Calculated properties

Ti8Ge4AlSnPb2 [C2/m]
functional: r2SCAN
density ρ: 6.650 g/cm3
⟨dNN⟩: 2.611 Å
lattice parameter a: 12.26 Å
length of lattice vector b: 7.084 Å
cell length c: 8.183 Å
angle between the a and c axes of the conventional cell: 119.9 °